Crystal & Symmetry & Theory & Result \\
\hline
Cs2ZnSe2 & Ibam & r²SCAN+rVV10 & average QTAIM atomic volume of Cs 39.8 Å³; average QTAIM atomic volume of Zn 13.9 Å³; average QTAIM atomic volume of Se 40.3 Å³ \\
NiAs-type vanadium phosphide & - & DFT (r2SCAN) & average QTAIM atomic volume of V 9.5 Å³; average QTAIM atomic volume of P 18.5 Å³ \\
Au$_{3}$NbTe$_{2}$Se$_{2}$ & No. 35 & r²SCAN+rVV10 & average QTAIM atomic volume of Au 26.6 Å³; average QTAIM atomic volume of Nb 15.0 Å³; average QTAIM atomic volume of Te 35.7 Å³; average QTAIM atomic volume of Se 30.4 Å³ \\
Ca$_{3}$Pd$_{7}$Cu$_{2}$ & No. 166 & DFT (r2SCAN) & average QTAIM atomic volume of Ca 13.7 Å³; average QTAIM atomic volume of Pd 20.6 Å³; average QTAIM atomic volume of Cu 14.0 Å³ \\
Mn$_{2}$AuBr$_{8}$ & No. 12 & r²SCAN+U+rVV10 & average QTAIM atomic volume of Mn 12.7 Å³; average QTAIM atomic volume of Au 24.1 Å³; average QTAIM atomic volume of Br 34.3 Å³ \\
C18H14N2 & P21 & r²SCAN+rVV10 & average QTAIM atomic volume of C 10.3 Å³; average QTAIM atomic volume of H 6.1 Å³; average QTAIM atomic volume of N 14.6 Å³ \\
K$_{2}$CeYTe$_{4}$ & No. 10 & r²SCAN+rVV10 & average QTAIM atomic volume of K 22.4 Å³; average QTAIM atomic volume of Ce 22.8 Å³; average QTAIM atomic volume of Y 16.9 Å³; average QTAIM atomic volume of Te 51.6 Å³ \\
NbRh$_{3}$Zn$_{2}$ & No. 65 & DFT (r2SCAN) & average QTAIM atomic volume of Nb 12.1 Å³; average QTAIM atomic volume of Rh 17.0 Å³; average QTAIM atomic volume of Zn 11.2 Å³ \\
AgTe & Pnma & r²SCAN+rVV10 & average QTAIM atomic volume of Ag 20.5 Å³; average QTAIM atomic volume of Te 31.3 Å³ \\
Co$_{4}$B$_{6}$O$_{13}$ & No. 217 & r²SCAN+U & average QTAIM atomic volume of Co 11.1 Å³; average QTAIM atomic volume of B 1.2 Å³; average QTAIM atomic volume of O 12.2 Å³ \\
ZrTa2Pd9 & I4/mmm & DFT (r2SCAN) & average QTAIM atomic volume of Zr 12.6 Å³; average QTAIM atomic volume of Ta 13.1 Å³; average QTAIM atomic volume of Pd 16.3 Å³ \\
Ta$_{7}$Ru$_{6}$B$_{8}$ & No. 175 & DFT (r2SCAN) & average QTAIM atomic volume of Ta 11.8 Å³; average QTAIM atomic volume of Ru 15.5 Å³; average QTAIM atomic volume of B 8.5 Å³ \\
Ag$_{2}$GaAl$_{2}$ & No. 164 & DFT (r2SCAN) & average QTAIM atomic volume of Ag 18.7 Å³; average QTAIM atomic volume of Ga 16.6 Å³; average QTAIM atomic volume of Al 14.7 Å³ \\
PSe & No. 12 & r²SCAN+rVV10 & average QTAIM atomic volume of P 21.1 Å³; average QTAIM atomic volume of Se 29.2 Å³ \\
Ca$_{5}$Sb$_{2}$ & No. 15 & r²SCAN+rVV10 & average QTAIM atomic volume of Ca 23.8 Å³; average QTAIM atomic volume of Sb 58.0 Å³ \\
LaIrAl & Pnma & DFT (r2SCAN) & average QTAIM atomic volume of La 20.9 Å³; average QTAIM atomic volume of Ir 32.0 Å³; average QTAIM atomic volume of Al 10.1 Å³ \\
Ca$_{3}$AgIn$_{12}$ & No. 123 & DFT (r2SCAN) & average QTAIM atomic volume of Ca 14.6 Å³; average QTAIM atomic volume of Ag 21.9 Å³; average QTAIM atomic volume of In 28.0 Å³ \\
C13H10N2O3 & P-1 & r²SCAN+rVV10 & average QTAIM atomic volume of C 9.9 Å³; average QTAIM atomic volume of H 5.5 Å³; average QTAIM atomic volume of O 15.2 Å³; average QTAIM atomic volume of N 17.2 Å³ \\
SrNpF$_{6}$ & No. 225 & r²SCAN+U & average QTAIM atomic volume of Sr 17.9 Å³; average QTAIM atomic volume of Np 17.0 Å³; average QTAIM atomic volume of F 18.6 Å³ \\
Yb2ScNbO6 & Fm-3m & DFT (r2SCAN) & average QTAIM atomic volume of Yb 15.8 Å³; average QTAIM atomic volume of Sc 7.6 Å³; average QTAIM atomic volume of Nb 8.5 Å³; average QTAIM atomic volume of O 13.4 Å³ \\
Sc2Ir5GeSi2 & P4/mbm & DFT (r2SCAN) & average QTAIM atomic volume of Sc 9.9 Å³; average QTAIM atomic volume of Ir 20.4 Å³; average QTAIM atomic volume of Ge 13.5 Å³; average QTAIM atomic volume of Si 8.2 Å³ \\
CaB$_{12}$Cl$_{12}$ & No. 15 & r²SCAN+rVV10 & average QTAIM atomic volume of Ca 14.7 Å³; average QTAIM atomic volume of B 5.7 Å³; average QTAIM atomic volume of Cl 30.7 Å³ \\
V$_{5}$AlC$_{2}$ & No. 71 & DFT (r2SCAN) & average QTAIM atomic volume of V 10.8 Å³; average QTAIM atomic volume of Al 14.8 Å³; average QTAIM atomic volume of C 11.3 Å³ \\
Na$_{5}$CoF$_{8}$ & No. 65 & r²SCAN+U & average QTAIM atomic volume of Na 8.2 Å³; average QTAIM atomic volume of Co 7.2 Å³; average QTAIM atomic volume of F 16.9 Å³ \\
C$_{6}$H$_{12}$O$_{12}$·2H$_{2}$O & No. 2 & r²SCAN+rVV10 & average QTAIM atomic volume of C 4.1 Å³; average QTAIM atomic volume of H 1.7 Å³; average QTAIM atomic volume of O 14.7 Å³ \\
MgHgI$_{3}$ & No. 12 & r²SCAN+rVV10 & average QTAIM atomic volume of Mg 6.6 Å³; average QTAIM atomic volume of Hg 31.7 Å³; average QTAIM atomic volume of I 48.4 Å³ \\
YNi$_{4}$Si & No. 65 & DFT (r2SCAN) & average QTAIM atomic volume of Y 13.9 Å³; average QTAIM atomic volume of Ni 13.1 Å³; average QTAIM atomic volume of Si 13.4 Å³ \\
Ca$_{4}$Ga$_{2}$Sn$_{5}$ & No. 10 & DFT (r2SCAN) & average QTAIM atomic volume of Ca 14.6 Å³; average QTAIM atomic volume of Ga 26.2 Å³; average QTAIM atomic volume of Sn 34.3 Å³ \\
Rb$_{2}$KCdH$_{5}$ & No. 140 & DFT (r2SCAN) & average QTAIM atomic volume of Rb 28.8 Å³; average QTAIM atomic volume of K 25.1 Å³; average QTAIM atomic volume of Cd 25.3 Å³; average QTAIM atomic volume of H 15.7 Å³ \\
C12H12N4O7 & P21 & r²SCAN+rVV10 & average QTAIM atomic volume of C 9.0 Å³; average QTAIM atomic volume of H 5.1 Å³; average QTAIM atomic volume of O 15.9 Å³; average QTAIM atomic volume of N 9.7 Å³ \\
SrPtAgAl$_{5}$ & No. 44 & DFT (r2SCAN) & average QTAIM atomic volume of Sr 18.9 Å³; average QTAIM atomic volume of Pt 38.9 Å³; average QTAIM atomic volume of Ag 31.6 Å³; average QTAIM atomic volume of Al 13.0 Å³ \\
SrCuIn & No. 11 & DFT (r2SCAN) & average QTAIM atomic volume of Sr 24.0 Å³; average QTAIM atomic volume of Cu 18.5 Å³; average QTAIM atomic volume of In 37.7 Å³ \\